Calculated properties

According to r2SCAN+rVV10 with HSE06 band edges, Sb on Sn's site in SrSn2Cl6·5H2O [C2/c] has a transition level (+1/−1) above E_v of 2.59 eV, a transition level (+1/−1) below E_c of 2.23 eV, a double acceptor level (−1/−2) above E_v of 3.31 eV, a double acceptor level (−1/−2) below E_c of 1.51 eV, a triple acceptor level (−2/−3) above E_v of 3.44 eV and a triple acceptor level (−2/−3) below E_c of 1.39 eV.